Task: estimate the r2SCAN+rVV10 result for a neutral barium vacancy defect (VBa) (next to 3 O and 3 S) in trigonal Ba3OS2 (P-3m1) (24 atoms/cell).
Answer: calculated largest energy gap near the Fermi level 2.532 eV and calculated E_LUMO − E_HOMO 0.000 eV

Q: What does HSE12s give for tetragonal LaAg2Al2 (1 0 0) (I4/mmm) (9.0 Å slab)?
A: The density of electronic states g(E) within roughly 0.2 eV on either side of the Fermi level is 0.606 states/eV per atom.

Q: What does HSE06 hybrid DFT give for tetragonal SrCa2Zn2 (I4/mmm)?
A: The B0 is 24 GPa.

Task: estimate the HSE06 hybrid DFT result for a thin film exposing the (010) face of IrNiO4 (~12 Å thick ({110} of the parent tetragonal lattice), outermost O replaced by S) (remark: doubtful).
Answer: work function Φ 5.49 eV

Q: What does r2SCAN meta-GGA give for tetragonal VMo2B2 (P4/mbm)?
A: The volume per atom is 10.8 A^3/atom.

Task: estimate the r2SCAN meta-GGA result for the (100) surface of Ti2Co3Al (Cmmm) (6.2 Å film) (remark: doubtful).
Answer: mean distance to the closest neighbouring atom 2.473 Å, vertical distance between the film's topmost and bottommost nuclei 4.252 Å and shortest interatomic contact 2.397 Å

Task: estimate the r2SCAN meta-GGA result for tetragonal ErCo2Si2 (1 0 0) (I4/mmm) (3.8 Å slab).
Answer: total magnetic moment per atom 1.01 μ_B/atom

Q: What does r2SCAN+D3(BJ) give for triclinic IrPS3Se (P-1)?
A: The unit cell dimension a is 5.870 Å, the lattice constant b is 6.817 Å and the length of lattice vector c is 6.817 Å.

Q: What does DFT (PBEsol) give for neutral interstitial indium (In_i) in tetragonal ZrPdIn5 (P4/mmm) (28 atoms/cell)?
A: The density of electronic states g(E) within roughly 0.4 eV on either side of the Fermi level is 0.497 states/eV per atom.

Task: estimate the DFT (PBEsol) result for a neutral Fe vacancy in FePd6Al (P4/mmm) (32-atom cell, from the pure elements).
Answer: defect formation enthalpy ΔHf 1.67 eV

Q: What does SevenNet-l3i5 (machine-learned potential) give for a neutral oxygen vacancy defect (VO) (site 1 of 4) in monoclinic ordered Mg0.125Zn0.875O (C2/m) (48-atom supercell, elemental reference states)?
A: The defect formation enthalpy ΔHf is 4.56 eV.

Task: estimate the HSE06 hybrid DFT result for the (100) surface of Al2MoO6 (P42/mnm) (9.0 Å film).
Answer: γ_surf 1.07 J m⁻²

Q: What does DFT-LDA give for trigonal Ca2Pd6Sn (0001) (P-3m1) (17.9 Å slab) (remark: doubtful: it includes the strain energy of another functional's geometry)?
A: The γ_surf is 1.25 J m⁻².

Task: estimate the PET-OMAD-S+D3(BJ) (machine-learned potential) result for monoclinic BiSb3SeTe5 (Cm).
Answer: B0 46 GPa

Task: estimate the HSE06 hybrid DFT result for the (110) surface of NbAu4Ag (P4/mmm) (6.1 Å film) (remark: doubtful: it includes the strain energy of another functional's geometry).
Answer: γ_surf 1.27 J m⁻²

Task: estimate the DFT (PBEsol) result for a neutral Ba vacancy in BaAgAl3 (I4mm) (25-atom cell, from the pure elements).
Answer: defect formation enthalpy ΔHf 3.39 eV

Task: estimate the r2SCAN+SOC result for a neutral tin antisite on the yttrium site (SnY) in tetragonal Mg2YSnN (P4/mmm) (30-atom supercell, elemental reference states).
Answer: defect formation enthalpy ΔHf 4.59 eV

Q: What does HSE06 hybrid DFT give for hexagonal Fe2Mo (P63/mmc)?
A: The density of electronic states g(E) within roughly 0.4 eV on either side of the Fermi level is 0.422 states/eV per atom, the electron spin polarization in an energy window around EF is 13.83 % and the maximum site-projected spin moment is 2.945 μ_B.

Task: estimate the MACE-MPA-0 (machine-learned potential) result for arsenic substituting for germanium (AsGe) in orthorhombic Ta3GeN (Cmcm) (1/6 substitution).
Answer: substitution energy E_sub -0.02 eV

Task: estimate the r2SCAN meta-GGA result for W4C3 (R-3m).
Answer: density of electronic states g(E) within roughly 0.2 eV on either side of the Fermi level 0.448 states/eV per atom

Q: What does DFT (PBEsol) give for monoclinic Mg2Hg4S2TeSe3 (Cm)?
A: The theoretical density is 6.412 g/cc, the mean distance to the closest neighbouring atom is 2.587 Å, the unit cell dimension a is 22.11 Å, the lattice constant b is 4.293 Å, the length of lattice vector c is 7.398 Å and the conventional unit cell angle β is 109.3 degrees.

Task: estimate the PET-OMat-S (machine-learned potential) result for tetragonal HfTa4Ir5 (P4/mmm).
Answer: lowest zone-center optical phonon frequency (negative if imaginary) 36.25 cm^-1

Task: estimate the EAM (force field) result for tetragonal Ta4Mo (1 0 0) (I4/m) (7.3 Å slab).
Answer: γ_surf 2.39 J m⁻²

Task: estimate the LDA+U result for monoclinic Ti4CO5 (1 0 0) (C2/m) (18.3 Å slab).
Answer: density of electronic states g(E) within roughly 0.2 eV on either side of the Fermi level 0.331 states/eV per atom

Q: What does PET-OMat-S (machine-learned potential) give for triclinic In5SnAs3Te (P1)?
A: The B0 is 40 GPa.

Q: What does r2SCAN meta-GGA give for tetragonal ordered In0.4Ga0.6As0.8Sb0.2 (I-4m2)?
A: The unit cell dimension a is 4.189 Å and the length of lattice vector c is 29.80 Å.

Task: estimate the PET-OMat-S+D3(BJ) (machine-learned potential) result for a sheet of Ga2TeSe (P3m1) (1 layer).
Answer: cleavage energy 0.31 J m⁻²

Q: What does HSE06 hybrid DFT give for tetragonal Cs2MoOF5 (1 0 0) (I4mm) (12.9 Å slab)?
A: The total magnetic moment per atom is 0.11 μ_B/atom.

Q: What does HSE06 hybrid DFT give for a thin film exposing the (100) face of HfRhPtIn (thickness ≈ 8 Å, Ga substituted for the outermost In)?
A: The work function Φ is 4.34 eV.

Task: estimate the DFT (PBEsol) result for tetragonal In2TeS4 (I4/m).
Answer: modulus of rigidity (Hill average) 14.64 GPa, E_VRH 35.44 GPa, C11 46.14 GPa, C12 -4.72 GPa and C13 7.53 GPa

Task: estimate the SCAN+rVV10 result for Zr substituting for Sb in famatinite Cu3SbS4 (I-42m) (1 in 4) (remark: doubtful: it includes the strain energy of another functional's geometry).
Answer: substitution energy E_sub -4.05 eV

Q: What does HSE06 hybrid DFT give for a substitutional antimony impurity (SbAg) (site 1 of 2) in 4H-silver (1/36 substitution) (remark: doubtful)?
A: The substitution energy E_sub is -0.15 eV.